At the r2SCAN+rVV10 level, glassy 29.3In$_{2}$O$_{3}$·57.1SnO$_{2}$·13.6Ga$_{2}$O$_{3}$ (remark: a learned potential made the glass; this method failed its lab check; its conductivities tend to be low) shows an Allen–Feldman κ at 600 K of 0.901 W/m·K.